Simulation summary

Calculations on an Ag-for-Zn substitution in rhombohedral GaInZnO4 (space group R3m, #160) with DD-RSH-CAM (remark: this charge state isn't settled) yield a displacement of Ag from the lattice site in charge state +3 of 0.23 Å.